First-principles data

V6ZnIn (P4/mmm, #123), (112) face
functional: DFT (r2SCAN)
work function: 4.5 eV

AlPO4 (I41/amd, #141)
functional: hybrid DFT (HSE06)
calculated band gap: 7.5 eV
measured: AlPO4 (phase not stated): optical gap 8.1 eV